{"compound": "Y2C (0001)/WS2 (0001)", "method": "r2SCAN+rVV10", "remark": "this method failed a lab check: work of separation", "W_sep [J/m²]": 1.52}
{"compound": "P-6m2 TaN(10-11) on C2/m As2Te3(100), fit 2", "method": "r2SCAN+rVV10 with HSE06 band edges", "remark": "this method failed a lab check: a barrier's change between two metals on one substrate", "barrier height Φ_Bn [eV]": 0.546, "barrier height Φ_Bp [eV]": 0.119}
{"compound": "NdTe (100)/V2AlC (0001), coincidence cell 2", "method": "r2SCAN+rVV10", "W_sep [J/m²]": 2.34, "shortest nearest-neighbour distance across the interface [Å]": 2.68, "work function difference (NdTe minus V2AlC) [eV]": -1.89}
{"compound": "Cd4OS3", "space_group": "Pmn2_1", "system": "(120) surface", "method": "r²SCAN", "E_surf [J/m²]": 0.5}